DFT results

According to DFT (LDA), monoclinic Bi3Al3Cd2ZnTe3 in Cm, monoclinic (remark: doubtful: it includes the strain energy of another functional's geometry) has an E_form of -0.13 eV atom⁻¹.